Calculated properties

Compound, Space group, Case, Method, Remark, Result, experiment
RbSbO3, No. 148, -, PBE0, -, total magnetic moment per atom 0.00 μ_B/atom, -
CsPt4Si4, No. 87, -, DFT (r2SCAN), -, ρ 10.05 g/cc; formation energy ΔEcp relative to the most competing phases -25 meV/atom; E_coh 5.34 eV/atom; DOS(EF) 0.13 per eV per atom, -
Mn9Ag2Al5, No. 123, -, DFT (r2SCAN), -, cell volume per atom 14.7 Å³ per atom, -
In2GaN3, No. 36, -, r2SCANh, -, calculated bandgap 1.28 eV, -
Rb2Hf6Ti9C12O6, No. 162, -, DFT (r2SCAN), -, formation energy ΔEcp relative to the most competing phases 37 meV/atom; DOS(EF) 0.09 per eV per atom, -
Ag3TaTe4, No. 215, elements: metals, DFT (r2SCAN), another defect is cheaper, lowest energy change on exchanging the positions of two dissimilar atoms 2.65 eV, -
CuGa4As3S2, No. 119, -, hybrid DFT (HSE06), -, calculated bandgap 1.17 eV, -
1T-zirconium disulfide, -, -, DFT (r2SCAN), -, high-frequency dielectric constant ε∞ (r2SCAN) 7.89, "electronic permittivity = 9.23 (CdI2 type, in the basal plane, 298 K, infrared reflectance)"
NiIr3Pt3Ag3, No. 166, -, DFT (r2SCAN), -, ρ 16.98 g/cc; formation energy ΔEcp relative to the most competing phases 224 meV/atom; E_coh 5.00 eV/atom; DOS(EF) 0.83 per eV per atom, -
TlDy15O23(O2), No. 1, (113) face, DFT (r2SCAN), -, surface energy per unit area 1.04 J/m², -
Co7Ir3, Amm2, (115) surface, DFT (r2SCAN), -, adsorption energy E_ads of O at the r2SCAN level -0.33 eV, -
KWO3, No. 221, species: O2, DFT (r2SCAN), -, reaction energy for O2 evolution 6.72 eV per molecule; first-stage gravimetric O2 release capacity 5.9 %, -